orthorhombic Y₃Ru₂Zn₃ in Cmcm; r2SCAN; interband ε_2 at 3 eV: 13; interband ε_2 at 5 eV: 5.9
Mg5Zn2Al in P63/mmc; r2SCAN; interband ε_2 at 0.5 eV: 52; interband ε_2 at 0.75 eV: 77; interband ε_2 at 1 eV: 44; interband ε_2 at 1.25 eV: 27; interband ε_2 at 1.5 eV: 36; interband ε_2 at 2 eV: 39
orthorhombic BaNiGe in Pnma; r2SCAN; interband ε_2 at 3 eV: 8.0; interband ε_2 at 5 eV: 5.9
monoclinic Ni₃IrB₂ in C2/m; r2SCAN; interband ε_2 at 3 eV: 13; interband ε_2 at 5 eV: 11
hexagonal AuNbS₂ in P6₃/mmc; r2SCAN; interband ε_2 at 0.5 eV: 0.00; interband ε_2 at 0.75 eV: 1.0; interband ε_2 at 1 eV: 7.1; interband ε_2 at 1.25 eV: 9.5; interband ε_2 at 1.5 eV: 9.2; interband ε_2 at 2 eV: 12
orthorhombic Y₂MgCu₂ in Cmmm; r2SCAN; interband ε_2 at 3 eV: 7.9; interband ε_2 at 5 eV: 6.4
orthorhombic AuZnAl in Fddd; r2SCAN; interband ε_2 at 0.5 eV: 112; interband ε_2 at 0.75 eV: 51; interband ε_2 at 1 eV: 33; interband ε_2 at 1.25 eV: 23; interband ε_2 at 1.5 eV: 15; interband ε_2 at 2 eV: 5.5
tetragonal Y₂Rh₅CuSi₂ in P4/mbm; r2SCAN; interband ε_2 at 0.5 eV: 48; interband ε_2 at 0.75 eV: 35; interband ε_2 at 1 eV: 29; interband ε_2 at 1.25 eV: 30; interband ε_2 at 1.5 eV: 33; interband ε_2 at 2 eV: 24
MoRh2Zn2 in Cmmm; r2SCAN; interband ε_2 at 0.5 eV: 57; interband ε_2 at 0.75 eV: 43; interband ε_2 at 1 eV: 45; interband ε_2 at 1.25 eV: 41; interband ε_2 at 1.5 eV: 45; interband ε_2 at 2 eV: 39
monoclinic Pd₂Ag₅Au₅ in C2/m; r2SCAN; interband ε_2 at 0.5 eV: 76; interband ε_2 at 0.75 eV: 33; interband ε_2 at 1 eV: 23; interband ε_2 at 1.25 eV: 15; interband ε_2 at 1.5 eV: 12; interband ε_2 at 2 eV: 9.8
rhombohedral Y₂Fe₃Co in R-3m; r2SCAN; interband ε_2 at 3 eV: 13; interband ε_2 at 5 eV: 6.3
orthorhombic TaRuRhPt in Pmmm; r2SCAN; interband ε_2 at 3 eV: 31; interband ε_2 at 5 eV: 12
triclinic Mg₂In₅Ga₂ in P-1; r2SCAN; interband ε_2 at 3 eV: 7.0; interband ε_2 at 5 eV: 1.7
orthorhombic Ag₃Ga₂Sn in Cmcm; r2SCAN; interband ε_2 at 3 eV: 9.2; interband ε_2 at 5 eV: 3.7
rhombohedral Y₂PdZn₁₆ in R3m; r2SCAN; interband ε_2 at 3 eV: 18; interband ε_2 at 5 eV: 6.4
tetragonal MgZr₂Pt₉ in P4/mmm; r2SCAN; interband ε_2 at 3 eV: 23; interband ε_2 at 5 eV: 8.7